DFT results

MoCl5 adsorbed on a full inhibitor layer of methanethiol (bound by MeSH + OH* → CH3S* + H2O; 4.5 per nm²), less one molecule per cell, on amorphous Al2O3 with 7.2 OH per nm² (1.11 nm² cell) was studied in r2SCAN+rVV10 (remark: not checked against measurements; includes a rearrangement of the surface; one patch of a glass that a learned potential made; the slab has a lower form), where its molecular ΔE_ads (negative for binding) equals -1.69 eV.
Within B2GP-PLYP-D3(BJ)//ωB97X-D3(BJ), gaseous SiHBr2I (name: dibromoiodosilane) (remark: not checked against measurements) is found to have an adiabatic electron affinity of 1.13 eV and a vertical electron detachment energy of the anion of 2.62 eV.
gaseous LaCp2(nPr) was studied in PBE0-D3(BJ), where its smallest La-C interatomic distance, central atom to ligand equals 2.491 Å, its longest La–C distance from central atom to ligand equals 2.819 Å, its IAO charge on the central La equals 1.13 e and its Q_Bader of the central La equals 1.86 e.
Within ωB97M-V/C-PCM//B3LYP-D4, the aqueous cleavage of the Si-N bond of Si(NH2)2F-NHSiH3 (a cluster model of silicon nitride) by HF2⁻ (no further explicit waters, etchant at 1 mol/L, associative path) (remark: this method missed its lab check; the change with temperature is unreliable; probably overstates the barrier, as another protonated group would leave first; with so few waters the separated reactants lie too high, so the etchant seems too reactive; ωB97M-V's Si-N barriers are far below those from measured etch rates) is found to have a log10 of the reaction rate per bond in 1/s from the Eyring equation at 80 °C with 1 M etchant of 6.0.
solid Ga(C3H9As)Cl3 (C3H9As has SMILES C[As](C)C) (molecular crystal, space group P21/m, 2 formula units per primitive cell) was studied in rev-vdW-DF2 (remark: this method missed its lab check on differences between like compounds; melting and decomposition are ignored; this method overstates metal-organics' vapor pressures, on average over tenfold; this functional's sublimation energies depend on the pseudopotentials), where its log10 vapour pressure (Pa) at 25 °C equals -3.4, its log10 vapour pressure (Pa) at 100 °C equals 0.6, its log10 vapour pressure (Pa) at 150 °C equals 2.4, its log10 vapour pressure (Pa) at 200 °C equals 3.8 and its sublimation temperature at 1 Torr vapor pressure equals 415 K.
Within r2SCAN+rVV10, m-phase ZrO2 (P21/c) containing gadolinium at 6.25% and niobium at 6.25% of all cations (σ = 0, single SQS configuration, Zr28Gd2Nb2O64) is found to have an ECN of Gd of 6.8, an average bond length of Gd of 2.282 Å, an ECN of Zr of 6.7, an average bond length of Zr of 2.143 Å, an ECN of Nb of 6.4 and an average bond length of Nb of 2.044 Å.
Within DFT (PBEsol), wurtzite Zn0.67Mg0.33O with Al on 12.5% of the cation sites and compensating vacancies on 6.25% of the cation sites (stress-free, one quasi-random Zn23Mg16Al6O48 cell, single domain) (remark: not checked against measurements) is found to have a stiffness coefficient C11 of 179 GPa, a stiffness coefficient C12 of 100 GPa, a stiffness coefficient C13 of 86 GPa, a stiffness coefficient C33 of 150 GPa and a stiffness coefficient C44 of 41 GPa.
Within LAK, IrIn3 (Pnma) (r2SCAN structure, axes c < a < b) is found to have a ballistic-limit conductance per cross-sectional area, current crossing the (001) plane of 0.340 ×10¹⁵ S/m², a ballistic-limit conductance per cross-sectional area, current crossing the (100) plane of 0.335 ×10¹⁵ S/m², a ballistic-limit conductance per cross-sectional area, current crossing the (010) plane of 0.364 ×10¹⁵ S/m², a ballistic-limit conductance per cross-sectional area, current crossing the (110) plane of 0.329 ×10¹⁵ S/m², a ballistic-limit conductance per cross-sectional area, current crossing the (101) plane of 0.324 ×10¹⁵ S/m² and a ballistic-limit conductance per cross-sectional area, current crossing the (011) plane of 0.332 ×10¹⁵ S/m².
Within r2SCAN on HSE06 geometries, the H(i)–H(i) pair in ferroelectric orthorhombic HfO2 (charge +1, spin 1/2, about C1 symmetry, nucleus: Hf with 7 O at 2.05 to 2.22 Å, 4.63 Å from the atom with the most spin) (remark: this charge is never the stable one; the electron may be partly the host's own) is found to have a spin-up minus spin-down electron count in the atom's Voronoi cell of 0.014 electrons.
an O vacancy with added 2 F near the interface of monoclinic HfO2(001) on amorphous SiO2 (0.2 Å into the monoclinic HfO2 from interface 1) was studied in r2SCAN meta-GGA (remark: one site in one model; the defect moves or rebonds away from this site; includes a wider rearrangement of the stack; not checked against measurements), where its binding energy (positive if bound) relative to 2 separate atoms of interstitial F 4.7 Å into the amorphous SiO2 (Fermi level at the VBM of monoclinic HfO2) equals 2.52 eV and its binding energy (positive if bound) relative to 2 separate atoms of interstitial F 4.7 Å into the amorphous SiO2 (Fermi level at mid-gap of monoclinic HfO2) equals 3.96 eV.
the elementary step C2H2* → 2CH* on IrAl(110) (Al/Ir-terminated) was studied in RPBE//rev-vdW-DF2 (remark: not checked against measurements), where its reaction energy with each species adsorbed separately equals 1.05 eV.
Within optB88-vdW//rev-vdW-DF2 in VASP, B20 CoSi (P2_13, #198) is found to have a formation energy from the elements of -0.48 eV per atom. Experiment gives it a formation enthalpy of -100.4 kJ/mol (298 K).
antipolar orthorhombic ZrO2 (Pbca) with 6.25 cat.% Al, 6.25 cat.% Sc and charge-compensating oxygen vacancies (3.12% of O sites) (σ = 0, single SQS configuration, Zr28Al2Sc2O62) was studied in r2SCAN+rVV10, where its V/N_cation equals 33.17 Å^3.
Within ωB97M-V//ωB97X-D3(BJ), the gas-phase dissociation Cu(OH)(dmap)⁻ (rearranged) → Cu(OH) + dmap⁻ (dmap: 1-dimethylamino-2-propoxo) (remark: not checked against measurements; the double hybrid and the other functionals disagree) is found to have a dissociation energy at 0 K of 3.24 eV.
Within optB88-vdW//rev-vdW-DF2, the formation of IrF5* and SiCl3F* from IrF6* and SiCl3* on the Si-terminated (011) facet of IrSi (unit cell with b < a < c) (remark: this method puts whole depositions too far uphill) is found to have a reaction energy with each species adsorbed separately of -1.23 eV.
interstitial H near the interface of amorphous HfO2 on amorphous Al2O3 (1.4 Å into the amorphous Al2O3 from interface 2, bonded to 1 O at charge +1, bonded to 2 Hf at charge -1) was studied in HISS (remark: one site in one model; not converged with the cell's size; its depth differs with its charge; the same calculation in HSE06 missed its lab check), where its +1/-1 CTL referenced to the VBM of amorphous HfO2 equals 3.80 eV.
the gas-phase dissociation SiF3(dmp)⁺ (rearranged) → SiF3 + dmp⁺ (rearranged) (dmp: 3-dimethylaminopropyl) was studied in ωB97M-V//ωB97X-D3(BJ) (remark: not checked against measurements), where its dissociation energy at 0 K equals 1.52 eV.
Within r2SCAN+rVV10, the reaction [C5H13O2Si]* + Ru(tmm)(CO)3 → [C5H13O2Si]Ru(tmm)(CO)2* + CO (Ru(tmm)(CO)3 = tricarbonyl(trimethylenemethane)ruthenium) at a full inhibitor layer of trimethoxy(propyl)silane (bound by Si(nPr)(OMe)3 + H* → SiC5H13O2* + CH4O; 2.8 per nm²), less one molecule per cell, on amorphous SiO2 with 4.1 OH/nm² (1.45 nm² surface unit cell) (remark: not checked against measurements; one patch of a glass that a learned potential made; the slab has a lower form) is found to have a final-state energy with products adsorbed, relative to reactants at infinite separation of 0.93 eV and a reaction energy from the separated reactants to the separated products of 1.01 eV.
the gas-phase reaction InH2(OH) → InH + H2O was studied in PBE0-D3(BJ), where its magnitude of the imaginary vibrational frequency at the first-order saddle point equals 1324 cm-1, its r‡(In···H), breaking equals 1.758 Å, its r‡(In···O), breaking equals 2.187 Å and its TS O-H bond distance (bond being made) equals 1.522 Å.
An O atom (bonded to 1 In, 1 Ga and 1 Zn at 1.84 to 2.10 Å) in a-InGaZnO4 obtained at a quenching rate of 270 K ps⁻¹ (defect-free quenched configuration #3) was studied in r2SCAN meta-GGA (remark: such values missed their lab check; a learned potential made the glass; the sign means little, as η is near 1), where its NQCC C_Q for ¹⁷O equals -4.10 MHz and its ηQ equals 0.98.
thermal atomic layer deposition of rhodium on Rh(111) with (EtCp)Rh(CHD) followed by NH3 and then H2 (doses: 10 Pa for 2 s then 100 Pa for 10 s then 100 Pa for 10 s, with 5 s purges, chd: 1,3-cyclohexadiene) was studied in a mean-field microkinetic model on rev-vdW-DF2 (worse than guessing on published processes) (remark: this model missed its lab check; the model has no sink for the precursor's carbon, so any that stays limits growth; no sign that the precursor is stable; the precursor may go on decomposing, so the real window may end far lower; the film may be impure), where its atomic layer deposition window, upper temperature (scanned 50–400 °C) equals 400 °C.
Within DFT (PBEsol), the band of the antisymmetric N-H stretch of weakly hydrogen-bonded NH2 bonded to Si (mixed with the symmetric N-H stretch of hydrogen-bonded NH2 bonded to Si; one mode per cell) on amorphous Si3N4 with 4.3 NH2 and 4.3 NH per nm² (1.2 nm² cell) (remark: such values missed their lab check in r2SCAN+rVV10; one small patch, and a learned potential made the glass) is found to have a ν̃_harm of 3403 cm-1.
the gas-phase dissociative ionization e⁻ + SiMe3(O2CH) → SiMe3⁺ + O2CH + 2 e⁻ was studied in CCSD(T)//ωB97X-D3(BJ) (remark: not checked against measurements), where its thermochemical threshold at 0 K equals 11.77 eV.
Br(i) in C (Fd-3m, #227) (ground-state configuration along the migration path) was studied in r2SCAN meta-GGA (remark: this method missed its lab check), where its Ω_rel for q = +1 with EF at the valence-band maximum equals 23.5 Å^3 and its Ω_rel for q = +1 with EF at the conduction-band minimum equals 24.3 Å^3.